When the conversion of H3PO4 and Ge(OH)3(NHGeH3) to P(O)(OH)2(OGe(OH)3) and GeH3(NH2) in aqueous medium (undissociated molecules at 1 mol/L in pure water, no explicit solvent) is calculated with ωB97M-V/SMD//B3LYP-D4 (remark: checked against only a few measurements), the reaction Gibbs energy Δ_rG at 25 °C is -8.3 kJ mol⁻¹ and the electronic energy difference ΔE_el (products minus reactants) is -16.4 kJ mol⁻¹.
When the aqueous reaction Cl2 + Si(OH)3(SiH3) → SiCl(OH)3 + SiH3Cl (undissociated molecules at 1 mol/L in pure water, no explicit solvent) is calculated with PBE0-D3(BJ)/SMD//B3LYP-D4 (remark: checked against only a few measurements), the reaction Gibbs energy Δ_rG at 25 °C is -375.4 kJ mol⁻¹.
We ran ωB97M-V/SMD//B3LYP-D4 on the aqueous reaction HOOCCOOH + Zn(OH)(OSn(OH)3)(H2O)2 → Sn(OH)3(OC(O)(C(O)(OH))) + Zn(OH)2(H2O)2 (undissociated molecules at 1 mol/L in pure water, no explicit solvent) (remark: checked against only a few measurements) and found that its reaction Gibbs energy Δ_rG at 25 °C is -4.0 kJ mol⁻¹ and its electronic energy difference ΔE_el (products minus reactants) is 20.7 kJ mol⁻¹.
When the aqueous reaction HF + SiH2(OH)(SiH2OH) → SiH2F(OH) + SiH3(OH) (undissociated molecules at 1 mol/L in pure water, no explicit solvent) is calculated with ωB97M-V/SMD//B3LYP-D4 (remark: checked against only a few measurements; the continuum hydrates HF too weakly), the reaction Gibbs energy Δ_rG at 25 °C is -162.4 kJ mol⁻¹ and the electronic energy difference ΔE_el (products minus reactants) is -156.7 kJ mol⁻¹.
When the reaction H2O + SiH(GeH3)(SiH3)2 → SiH(OH)(SiH3)2 + GeH4 in aqueous solution (undissociated molecules at 1 mol/L in pure water, no explicit solvent) is calculated with PBE0-D3(BJ)/SMD//B3LYP-D4 (remark: checked against only a few measurements), the reaction Gibbs energy Δ_rG at 25 °C is -28.9 kJ mol⁻¹.
We ran LC-ωPBE-D3(BJ)/SMD//B3LYP-D4 on the reaction HBr + GaCl2(AsH2)(H2O) → AsH3 + GaBrCl2(H2O) in aqueous solution (undissociated molecules at 1 mol/L in pure water, no explicit solvent) (remark: checked against only a few measurements) and found that its reaction Gibbs energy Δ_rG at 25 °C is -61.6 kJ mol⁻¹.
We ran PBE0-D3(BJ)/SMD//B3LYP-D4 on the reaction H2O + Ge(OH)3(SiH3) → Ge(OH)4 + SiH4 in aqueous solution (undissociated molecules at 1 mol/L in pure water, no explicit solvent) (remark: checked against only a few measurements) and found that its reaction Gibbs energy Δ_rG at 25 °C is -18.5 kJ mol⁻¹.
We ran PBE0-D3(BJ)/SMD//B3LYP-D4 on the formation of GeF3(OH) and Ge(OH)4 from HF and Ge(OH)3(OGeF2(OH)) in an aqueous medium (undissociated molecules at 1 mol/L in pure water, no explicit solvent) (remark: checked against only a few measurements; the continuum hydrates HF too weakly) and found that its reaction Gibbs energy Δ_rG at 25 °C is -10.8 kJ mol⁻¹.
We ran ωB97M-V/C-PCM//B3LYP-D4 on the reaction HBr + In(OH)2(NH2)(H2O) → NH3 + InBr(OH)2(H2O) in aqueous solution (undissociated molecules at 1 mol/L in pure water, no explicit solvent) (remark: checked against only a few measurements) and found that its reaction Gibbs energy Δ_rG at 25 °C is -68.1 kJ mol⁻¹.
When the reaction H2O + SiH(OH)(AsH2)(SiH3) → Si(OH)2(AsH2)(SiH3) + H2 in aqueous solution (undissociated molecules at 1 mol/L in pure water, no explicit solvent) is calculated with LC-ωPBE-D3(BJ)/SMD//B3LYP-D4 (remark: checked against only a few measurements), the reaction Gibbs energy Δ_rG at 25 °C is -74.6 kJ mol⁻¹.
When the reaction Cl2 + SiH2(SiH3)2 → HCl + SiHCl(SiH3)2 in aqueous solution (undissociated molecules at 1 mol/L in pure water, no explicit solvent) is calculated with PBE0-D3(BJ)/SMD//B3LYP-D4 (remark: checked against only a few measurements), the reaction Gibbs energy Δ_rG at 25 °C is -267.1 kJ mol⁻¹.
When the reaction H2O + Ge(OH)(GeH3)2(SiH3) → GeH4 + Ge(OH)2(GeH3)(SiH3) in aqueous solution (undissociated molecules at 1 mol/L in pure water, no explicit solvent) is calculated with DLPNO-CCSD(T)/CBS//B3LYP-D4 plus ωB97M-V/SMD solvation (remark: checked against only a few measurements), the reaction Gibbs energy Δ_rG at 25 °C is -4.9 kJ mol⁻¹.
We ran r2SCAN-D4/SMD//B3LYP-D4 on the aqueous reaction H2O2 + GeH(OH)(GeH3)2 → H2O + GeH(OOH)(GeH3)2 (undissociated molecules at 1 mol/L in pure water, no explicit solvent) (remark: checked against only a few measurements) and found that its reaction Gibbs energy Δ_rG at 25 °C is 2.2 kJ mol⁻¹.
When the reaction H2O + SiH3Br → HBr + SiH3(OH) in aqueous solution (undissociated molecules at 1 mol/L in pure water, no explicit solvent) is calculated with LC-ωPBE-D3(BJ)/SMD//B3LYP-D4 (remark: checked against only a few measurements), the reaction Gibbs energy Δ_rG at 25 °C is 7.1 kJ mol⁻¹.
We ran r2SCAN-D4/SMD//B3LYP-D4 on the reaction HF + Si(NH2)(NHSiH3)3 → SiF(NHSiH3)3 + NH3 in aqueous solution (undissociated molecules at 1 mol/L in pure water, no explicit solvent) (remark: checked against only a few measurements; the continuum hydrates HF too weakly) and found that its reaction Gibbs energy Δ_rG at 25 °C is -94.6 kJ mol⁻¹.
We ran ωB97M-V/SMD//B3LYP-D4 on the reaction CH3C(O)OOH + GeF3(GeH3) → CH3COOH + GeF3(OGeH3) in aqueous solution (undissociated molecules at 1 mol/L in pure water, no explicit solvent) (remark: checked against only a few measurements) and found that its reaction Gibbs energy Δ_rG at 25 °C is -331.4 kJ mol⁻¹ and its electronic energy difference ΔE_el (products minus reactants) is -336.1 kJ mol⁻¹.
We ran LC-ωPBE-D3(BJ)/SMD//B3LYP-D4 on the reaction HCl + SiH(OSiH3)3 → H2 + SiCl(OSiH3)3 in aqueous solution (undissociated molecules at 1 mol/L in pure water, no explicit solvent) (remark: checked against only a few measurements) and found that its reaction Gibbs energy Δ_rG at 25 °C is -74.2 kJ mol⁻¹.
When the aqueous reaction HF + Si(OSiH3)3(OP(O)(OH)2) → SiF(OSiH3)2(OP(O)(OH)2) + SiH3(OH) (undissociated molecules at 1 mol/L in pure water, no explicit solvent) is calculated with LC-ωPBE-D3(BJ)/SMD//B3LYP-D4 (remark: checked against only a few measurements; the continuum hydrates HF too weakly), the reaction Gibbs energy Δ_rG at 25 °C is -19.0 kJ mol⁻¹.
When the reaction HCl + Si(OH)3(NHSiH3) → SiH3(NH2) + SiCl(OH)3 in aqueous solution (undissociated molecules at 1 mol/L in pure water, no explicit solvent) is calculated with PBE0-D3(BJ)/SMD//B3LYP-D4 (remark: checked against only a few measurements), the reaction Gibbs energy Δ_rG at 25 °C is -30.5 kJ mol⁻¹.
When the aqueous reaction HF + Ge(GeH3)4 → GeF(GeH3)3 + GeH4 (undissociated molecules at 1 mol/L in pure water, no explicit solvent) is calculated with r2SCAN-D4/SMD//B3LYP-D4 (remark: checked against only a few measurements; the continuum hydrates HF too weakly), the reaction Gibbs energy Δ_rG at 25 °C is -10.9 kJ mol⁻¹.
When the aqueous reaction SiF3(OSiF3) + H2O → SiF3(OH) + SiF3(OH) (undissociated molecules at 1 mol/L in pure water, no explicit solvent) is calculated with PBE0-D3(BJ)/SMD//B3LYP-D4 (remark: checked against only a few measurements), the reaction Gibbs energy Δ_rG at 25 °C is -14.6 kJ mol⁻¹.
When the formation of SiF2(OH)2 and Si(OH)4 from HF and Si(OH)3(OSiF(OH)2) in an aqueous medium (undissociated molecules at 1 mol/L in pure water, no explicit solvent) is calculated with PBE0-D3(BJ)/SMD//B3LYP-D4 (remark: checked against only a few measurements; the continuum hydrates HF too weakly), the reaction Gibbs energy Δ_rG at 25 °C is -25.4 kJ mol⁻¹.
When the formation of GeCl(OH)3 and Ge(OH)4 from HCl and Ge(OH)3(OGe(OH)3) in an aqueous medium (undissociated molecules at 1 mol/L in pure water, no explicit solvent) is calculated with DLPNO-CCSD(T)/CBS//B3LYP-D4 plus ωB97M-V/SMD solvation (remark: checked against only a few measurements), the reaction Gibbs energy Δ_rG at 25 °C is -31.5 kJ mol⁻¹.
When the aqueous reaction H2O + [BF(OH)2(OSiH3)]⁻ → [BF(OH)3]⁻ + SiH3(OH) (undissociated molecules at 1 mol/L in pure water, no explicit solvent) is calculated with DLPNO-CCSD(T)/CBS//B3LYP-D4 plus ωB97M-V/SMD solvation (remark: checked against only a few measurements), the reaction Gibbs energy Δ_rG at 25 °C is 7.3 kJ mol⁻¹.